Computed values

With PBEsol, we obtain for Mo₄₈Si₁₂N₄₀ as a non-crystalline solid (melt-quenched) (remark: a learned potential made the glass) a ρ of 7.42 g/cm^3.

Calculations on the band of the antisymmetric C-H stretch of CH3 bonded to N (the higher in wavenumber of 2 such; 2 modes per cell) at the reacting site before the step O-Hf(C5H5)(NMe2)(OH)* + H2O → O-Hf(C5H5)(OH)2* + HNMe2 (earlier: HfCp(NMe2)3 binds at O-H and loses NMe2 as HNMe2, then H2O replaces the grafted group's NMe2 with OH, releasing HNMe2) on α-cristobalite SiO₂(101) slab bearing 4.9 single silanols (≡Si-OH) per square nanometer of surface (1.6 nm² cell) with PBEsol (remark: not checked against measurements; rough, from few k-points) yield an infrared band strength per cell, summed over the two in-plane axes of 35 km/mol.

Calculations on Br trapped at a vacancy of Ir in IrSi in Pnma (Br next to 6 Si and 1 Ir) with PBEsol on rescaled r²SCAN geometries (remark: not checked against measurements; the lowest interstitial has a host atom off its site, which may take a high barrier to reach; the small cell strains the interstitial, raising its energy) yield a binding energy of interstitial bromine to the vacancy excluding ZPE (positive for attraction) of 3.50 eV and a trapping energy of interstitial bromine at the vacancy (positive if trapping is favourable, including r2SCAN zero-point energy) of 3.49 eV.

With r²SCAN+rVV10, we obtain for the reaction Si-N + HCl → Si-Cl + H-N of one molecule with one Si-N bond in amorphous silicon nitride with excess silicon and 13 at.% incorporated H (SiN:H, simulated as Si₅₂N₅₆H₁₆) (at one 1.76 Å bond picked for a low product, with the attacked Si bonded to 1 H, 2 N and 1 Si, and the leaving N to 3 Si at angles of 119° and 125° to the bond) (remark: not checked against measurements; the glass is a bond-switching model) a reactant complex energy with respect to the isolated molecule and the empty glass of -0.38 eV.

With r2SCAN, we obtain for the Ti-N pair (Ti on Al's site and interstitial N) in RuAl in Pm-3m (CsCl type structure, 108-site supercell, 1.88 Å apart, sharing 4 host neighbours, N beside 1 Al and 4 Ru) (remark: not checked against measurements) a pair binding energy (positive when binding is favorable) of 0.360 eV.

Calculations on a freestanding anatase-phase (I41/amd) TiO₂ nanosheet with (101) faces and 6 cation layers (2×1 cell, bare, doped with 1 Ce for Ti per 39 Å² cell, dopants in the outermost cation layer) with r²SCAN+rVV10 (remark: this method missed its lab check) yield an E(Ce at site) − E(Ce at mid-film), negative if favorable of -1.026 eV per Ce.

Calculations on Mg on Ru's site in amorphous Ru50Zr50 (mean over sites) with RPBE on r²SCAN geometries (remark: not checked against measurements; a learned potential made the glass; some hops differ from the host atom's; sites were chosen for an easy hop of the host's atom) yield a vacancy binding energy, E_b, with a neighbouring Ru vacancy (positive if attractive) of -0.10 eV.

With PBE0-D3(BJ)/SMD//B3LYP-D4, we obtain for the aqueous cleavage of the Ge-Si bond of GeH2-Si on an edge of a ten-atom cage cut from silicon and capped with H, as on a (100) face, with Si elsewhere (a cluster model of SiGe) by water (3 further explicit waters, in pure water, an alternative to the lowest path found, direct path with no adduct) (remark: this method missed its lab check; ωB97M-V's barriers for Ge and SiGe are far above those from measured etch rates) a Gibbs free energy barrier at 25 °C (largest rise from the reactants or any preceding minimum) of 179.8 kJ/mol.

Calculations on polar orthorhombic (Pca21) ZrO₂ with Sc on 12.5% of the cation sites and compensating vacancies on 3.12% of the O sites ((001) film at +2% biaxial strain, one quasi-random Zr28Sc4O62 cell, single domain, axis 1 the long one and 3 along the polarization as counted from fluorite) with r2SCAN (remark: not checked against measurements; the polar phase is strongly distorted) yield a C44 of 65 GPa, a C55 of 30 GPa and a C66 of 65 GPa.

With LAK on r²SCAN geometries, we obtain for an In atom (bonded to 5 O; 3.82 Å from the defect) at an O vacancy holding one H (charge +1; as H on metal; the missing O was bonded to 2 In and 1 Ga; nearest metals In at 1.8 Å, In at 2.2 Å, Ga at 2.8 Å, In at 3.2 Å and In at 3.6 Å) in amorphous mixed oxide of indium, gallium and zinc in the atomic proportions 10:1:1 (remark: such values missed their lab check, which had only other elements; a learned potential made the glass) a ¹¹⁵In NMR quadrupolar coupling parameter C_Q of -194 MHz.

Calculations on the gas-phase protolysis WOCl4 + CH3CH2OH → WO(CH3CH2O)Cl3 + HCl with CCSD(T)//ωB97X-D3(BJ) (remark: the same calculation in ωB97M-V missed its lab check on activation energies; its basis overbinds saddles with such heavy atoms, so the barrier is probably too low) yield an enthalpy of the singlet transition state relative to the separated reactants at 298 K of -14.1 kJ/mol.

Calculations on a hydroxyl's O at interstitial H (charge -1; with two electrons trapped on metals) in amorphous mixed oxide of indium, gallium and zinc in the atomic proportions 1:2:1 with HSE06 on r²SCAN geometries (remark: such values missed their lab check; a learned potential made the glass; some sites may ionize in a larger cell; most sites include a lasting rearrangement of the glass; most sites are probably less stable than at charge +1) yield an absolute value of C_Q(¹⁷O), averaged over the 5 sites with 2 In + 1 Ga coordination of 5.33 MHz.

Calculations on wurtzite AlN with Zn on 16.7% of the cation sites and Zr on 16.7% of the cation sites ((0001) film at -1% biaxial strain, one quasi-random Al32Zn8Zr8N48 cell, uniform polarization reversal through the layered hexagonal structure) with LDA (remark: not checked against measurements) yield a ΔE_sw (switching barrier) of 349.4 meV per formula unit, a reaction energy of polarization switching, E_final − E_initial, without dopant rearrangement of -8.4 meV per formula unit and a half of the polarisation reversal 2P_s along the c-axis of 125.4 μC/cm².

With r²SCAN ΔSCF, we obtain for an O atom (neighbours Zn at 1.99 Å (which has 4 O), In at 2.12 Å (4 O), In at 2.19 Å (6 O), In at 2.29 Å (5 O); 2.43 Å from the defect) at an O vacancy holding one H (charge +1; as H on metal; the missing O was bonded to 4 In; nearest metals In at 2.1 Å, In at 2.2 Å, In at 2.4 Å, In at 2.7 Å and Zn at 3.0 Å) in amorphous mixed oxide of indium, gallium and zinc in the atomic proportions 2:1:3 (remark: not checked against measurements; a learned potential made the glass; without the cell's charged background, about 0.2 eV higher per unit of positive charge) an O 1s XPS binding energy shift vs. the mean over O atoms in the defect-free film of 0.38 eV.

Calculations on Pt₁ on 3% biaxially strained (tensile) monolayer MoS₂ with r²SCAN+rVV10 (remark: this method missed its lab check on metal adatoms) yield an energy change on adsorbing an isolated atom on the surface (negative if bound) of -3.325 eV.

Calculations on an In atom (bonded to 5 O; 3.66 Å from the defect) at an O vacancy (charge +2; the missing O was bonded to 1 Ga and 2 Zn; nearest metals Zn at 2.1 Å, Ga at 2.1 Å, Zn at 2.9 Å, In at 2.9 Å and Ga at 3.1 Å) in a-InGaZnO₄ model prepared by cooling at 3 K/ps with r2SCAN (remark: such values missed their lab check, which had only other elements; a learned potential made the glass; includes a lasting rearrangement of the glass) yield a ¹¹⁵In NMR quadrupolar coupling parameter C_Q of 263 MHz and a quadrupole asymmetry parameter η of 0.75.

With rev-vdW-DF2//r²SCAN+rVV10, we obtain for the ligand transfer F* + Zn(C2H5)2 → C2H5* + ZnF(C2H5), which hands C2H5 to the added Zr atom (originally bonded to 6 F) on β-ZrF₄(100) slab with one ZrF₄ unit added (1.54 nm² cell) (remark: not checked against measurements) an adsorption energy before reaction (negative if bound) of -0.54 eV, a ΔE_rxn (separated reactants → adsorbed products, before desorption) of -0.37 eV and an energy of reaction from isolated reactants to desorbed products, with the surface in its most stable structure found of 0.80 eV.

Calculations on N₂ on the COD-covered Ru(0001) surface (1.3 COD nm⁻²) (1.59 nm² cell, cod: 1,5-cyclooctadiene) with rev-vdW-DF2 yield a shortest interfacial N–Ru bond, adsorbate N to surface Ru of 1.95 angstrom and an intra-adsorbate N–N bond length of 1.12 angstrom.

Calculations on S on As's site next to a vacancy of Ga in zinc-blende GaAs in F-43m (in its lowest form at each charge) with HSE06 (remark: the spin is unsure) yield a formation energy change ΔE_form of the defect in charge state 0 for a -1.5% hydrostatic change in cell volume of -106 meV, a formation energy change ΔE_form of the defect in charge state 0 for a +1.5% hydrostatic change in cell volume of 85 meV, a strain-induced change in formation energy of the defect in charge state 0, most favourable orientation, (001) biaxial strain of -2% of -227 meV, a strain-induced change in formation energy of the defect in charge state 0, most favourable orientation, (001) biaxial strain of +2% of 67 meV, a strain-induced shift in formation energy for the lowest-energy defect orientation, uniaxial stress along [110], -1% strain, q = 0 of -79 meV and a strain-induced shift in formation energy for the lowest-energy defect orientation, uniaxial stress along [110], +1% strain, q = 0 of -2 meV.

With DD-PBE0 on HSE06 geometries, we obtain for Be on Ga's site next to Mg on Ga's site in wurtzite GaN in P63mc (charge -1, spin 1/2, about C1 symmetry, nucleus: Ga with 4 N at 1.94 to 1.96 Å, 3.44 Å from the atom with the most spin) a spin density integrated over the atom's Voronoi cell of -0.002 electrons.

With DD-PBE0 on HSE06 geometries, we obtain for S on a lattice site in C in Fd3̄m (charge +1, spin 1/2, about C3v symmetry, nucleus: S with 4 C at 1.69 to 1.82 Å, part of the defect and with the most spin) (remark: the isotropic part lacks core polarization) an isotropic ³³S hyperfine constant of 59.6 MHz and a ³³S anisotropic hf interaction constant b (A_parallel = a_iso + 2b) of 33.5 MHz.

Calculations on Ru_Co at the Σ3 (112)[11̄0] STGB in fluorite-structured CoSi₂ (most stable site, one solute atom per 1.04 nm²) with r2SCAN yield a distance from the Ru solute to the nearest Si atom of 2.38 angstrom, a distance from the Ru solute to the nearest Co atom of 3.20 angstrom, a net Bader charge of the Ru solute of -1.24 e and a V_Voronoi of the Ru solute of 14.0 Å3.

Calculations on diffusion of Ti-site Ta via Ti vacancies in hexagonal close-packed Ti (path: the lowest for long-range travel) with r2SCAN yield a barrier height for migration of 0.58 eV.

Calculations on the reaction SiH3F* → SiH2F* + H* on Ni/Si-terminated NiSi(010) (axes b < a < c) with r²SCAN+rVV10//rev-vdW-DF2 (remark: not checked against measurements; a bond is so stretched that an adsorbate may be little more than its pieces) yield a surface reaction energy ΔE, each adsorbate in its own cell of -0.84 eV.